With r2SCAN meta-GGA, we obtain for C at the N position in orthorhombic Al3NP2 (C222, No. 21) (1 in 4) (remark: doubtful: it includes the strain energy of another functional's geometry) a substitution energy of 2.91 eV.
With DFT (PBEsol), we obtain for P at the O position in trigonal Mg3O2Se (P-3m1, No. 164) (1 in 8) (remark: doubtful: it includes the strain energy of another functional's geometry) a substitution energy of 4.89 eV.
Calculations on As substituting for Si (next to 3 Hf and 6 Rh) in Hf3Rh3Si2Ge (P3) (1 in 6) with r2SCAN+rVV10 (remark: doubtful: it includes the strain energy of another functional's geometry) yield a substitution energy of 0.49 eV.
Calculations on La at the Sr position (12-fold site) in n = 2 Ruddlesden–Popper Sr3Ti2O7 (1 in 12) with RPBE (remark: doubtful: it includes the strain energy of another functional's geometry) yield a substitution energy of -0.91 eV.